Calculated properties

TASK gives V_N near the SiO2/Si3N4 interface (3.1 Å into the amorphous Si3N4 from interface 1, at a site bonded to 3 Si) (remark: one site in one model; the same calculation in HSE06 missed its lab check) a (+1/0) charge transition level above the VBM of amorphous Si3N4 of 1.39 eV and a (0/-1) charge transition level above the VBM of amorphous Si3N4 of 2.31 eV.